reactant complex (RC) for the insertion reaction RhCl(CO)2 + SiHCl → Rh(SiHCl2)(CO)2 in the gas phase, singlet by PBE0-D3(BJ)//ωB97X-D3(BJ) (remark: not checked against measurements) → H − H(separated reactants) at 298 K -212.6 kJ mol⁻¹
entrance-channel complex of the gas-phase SnCl2 + PH3 → Sn(PH2)Cl + HCl protolysis, singlet by PBE0-D3(BJ)//ωB97X-D3(BJ) (remark: not checked against measurements) → H − H(separated reactants) at 298 K -49.1 kJ mol⁻¹
intermediate of the gas-phase oxidative addition Rh(Me-amd)(CO) + H2S → RhH(Me-amd)(SH)(CO), singlet, with both the old and the new bonds; Me-amd: N,N'-dimethylacetamidinate by r2SCAN-D4//ωB97X-D3(BJ) (remark: not checked against measurements) → H − H(separated reactants) at 298 K -128.4 kJ mol⁻¹
post-reaction complex of the abstraction In(CH3)3 + O → In(CH2)(CH3)2 + OH in the gas phase, triplet by ωB97M-V//ωB97X-D3(BJ) (remark: not checked against measurements) → H − H(separated reactants) at 298 K -142.8 kJ mol⁻¹
reactant complex of the gas-phase oxidative addition Rh(EtCp) + CH3OH → RhH(CH3O)(EtCp), triplet by PW6B95-D3(BJ)//ωB97X-D3(BJ) (remark: not checked against measurements) → H − H(separated reactants) at 298 K -61.3 kJ mol⁻¹
pre-reactive complex in the gas-phase reaction of ZrF4 with HN(CH3)2 forming Zr(N(CH3)2)F3 and HF, singlet by r2SCAN-D4//ωB97X-D3(BJ) (remark: not checked against measurements) → H − H(separated reactants) at 298 K -108.3 kJ mol⁻¹
the reactant complex of the gas-phase abstraction Cu(dmap)2 + CH3 → Cu(CH3N(CH3)CHCH(CH3)O)(dmap) + CH4, singlet; dmap: 1-dimethylamino-2-propoxide by ωB97M-V//ωB97X-D3(BJ) (remark: not checked against measurements) → H − H(separated reactants) at 298 K -28.1 kJ mol⁻¹
the product complex of the gas-phase abstraction Al(N(CH3)2)3 + NH2 → Al(CH3NCH2)(N(CH3)2)2 + NH3, doublet by r2SCAN-D4//ωB97X-D3(BJ) (remark: not checked against measurements) → H − H(separated reactants) at 298 K -172.0 kJ mol⁻¹